## clean Mo(110) surface, C atom (bonded to 3 H and Zn, and to Mo of the surface) of intact adsorbed ZnMe2, coverage 0.89 per nm²
r²SCAN on r²SCAN+rVV10 geometries results
remark: at best metastable, as a reacted form is lower
Bader charge of C (ground state): -0.39 e
Bader charge of C (with the core hole, counting its charge): -1.21 e
adsorbate's gain of Bader electrons with the core hole (which overstates the charge transfer): 0.56

## 4H-SiC [P63mc], Mg on Si's site next to interstitial C, 4H polytype, charge -2, on the Si site with 4 C at 1.88 to 1.89 Å and the C site with 4 Si at 1.88 to 1.90 Å, atom: C with 1 C at 1.34 Å, 2 Si at 1.77 to 1.85 Å and 1 Mg at 2.17 Å, part of the defect
r2SCAN results
Bader charge of C (ground state): -1.39 e